Calculated properties

cubic K2AgAsBr6 in #225 by r²SCAN+rVV10 => density-of-states mass of the electrons 0.67 mₑ, electron mass in the lightest direction 0.27 mₑ, electron mass in the heaviest direction 0.27 mₑ, electrons' distance to the next band at their edge 2.62 eV, density-of-states mass of the holes 0.92 mₑ, hole mass in the lightest direction 0.34 mₑ
tetragonal Li2PbGeS4 in #121 by r²SCAN+rVV10 => density-of-states mass of the electrons 2.49 mₑ, electron mass in the lightest direction 0.44 mₑ, electron mass in the heaviest direction 0.45 mₑ, electrons' distance to the next band at their edge 1.30 eV, density-of-states mass of the holes 2.90 mₑ, hole mass in the lightest direction 0.54 mₑ
monoclinic Hg2As3Br in #15 by r²SCAN+rVV10 => density-of-states mass of the electrons 0.74 mₑ, electron mass in the lightest direction 0.27 mₑ, electron mass in the heaviest direction 0.58 mₑ, electrons' distance to the next band at their edge 1.11 eV, density-of-states mass of the holes 1.71 mₑ, hole mass in the lightest direction 0.47 mₑ
delafossite AgFeO2 in #166 by r2SCAN meta-GGA => density-of-states mass of the electrons 2.19 mₑ, electron mass in the lightest direction 0.64 mₑ, electron mass in the heaviest direction 4.87 mₑ, electrons' distance to the next band at their edge 0.39 eV, density-of-states mass of the holes 5.19 mₑ, hole mass in the lightest direction 1.67 mₑ